First-principles data

Within DFT-r2SCAN, a Cu_Co center (next to 8 Co and 4 Ir) in Ir3Co5 (I4/mmm) (substituted fraction x = 1/20) is found to have a density of states N(E) averaged over approximately E_F ± 0.4 eV of 0.987 states/eV per atom, a spin polarization ratio near the Fermi energy of -37.34 % and a largest local magnetic moment (spin contribution) of 2.102 Bohr magnetons.
A V_C^{0} center (site 7 of 7) in Hf3TaNb3C7 (Cm) (supercell of 42 atoms) was studied in DFT-PBEsol, where its density of states N(E) averaged over approximately E_F ± 0.4 eV equals 0.267 states/eV per atom.
La3SnO3 (C2/m) was studied in DFT-HSE06 (remark: doubtful: the average over energy may be far from the value at the Fermi level itself, and can even change the other way), where its density of states N(E) averaged over approximately E_F ± 0.4 eV equals 0.169 states/eV per atom.
CoNi3Al4 (Cmmm) was studied in DFT-r2SCAN, where its density of states N(E) averaged over approximately E_F ± 0.4 eV equals 0.378 states/eV per atom, its spin polarization ratio near the Fermi energy equals -10.86 % and its largest local magnetic moment (spin contribution) equals 1.061 Bohr magnetons.
In the lab, CoNi3 (Fm-3m) shows an ordered moment of 1.9 μB (for Co, neutron diffraction). CoNi3 (I4/mmm) was studied in r2SCAN+rVV10, where its density of states N(E) averaged over approximately E_F ± 0.4 eV equals 1.021 states/eV per atom, its spin polarization ratio near the Fermi energy equals -74.56 % and its largest local magnetic moment (spin contribution) equals 1.984 Bohr magnetons.
Within r2SCAN+rVV10, HfZrTiTe3Se3 (Cm) is found to have a density of states N(E) averaged over approximately E_F ± 0.4 eV of 0.277 states/eV per atom.
A neutral Ni-on-Ga antisite (site 3 of 3) in Ca2Ni3CuGa4 (P-4m2) (30-atom cell) was studied in DFT-PBEsol, where its density of states N(E) averaged over approximately E_F ± 0.4 eV equals 0.562 states/eV per atom.
Within BEEF-vdW, Hf3Zr3CN5 (Pmm2) is found to have a density of states N(E) averaged over approximately E_F ± 0.4 eV of 0.278 states/eV per atom.
β-MoB2 (R-3m) was studied in r2SCAN+SOC, where its density of states N(E) averaged over approximately E_F ± 0.4 eV equals 0.284 states/eV per atom.
Within DFT-PBEsol, Zn substituting for Ta in Ta3Sn (Pm-3n) (1 in 24) is found to have a density of states N(E) averaged over approximately E_F ± 0.4 eV of 0.817 states/eV per atom.
A neutral Hf vacancy in HfZrVS6 (R3) (36-atom cell) was studied in DFT-PBEsol (remark: doubtful: the average over energy may be far from the value at the Fermi level itself, and can even change the other way), where its density of states N(E) averaged over approximately E_F ± 0.4 eV equals 0.235 states/eV per atom.
InTiO2 (C2/m) was studied in DFT (LDA), where its density of states N(E) averaged over approximately E_F ± 0.4 eV equals 0.815 states/eV per atom.